Calculated properties

Formula & Functional & Interfacial energy σ [J m⁻²] \\
\hline
Pt$_2$Si in contact with Si(111), with Sb segregation & DFT (r2SCAN) & 0.55 \\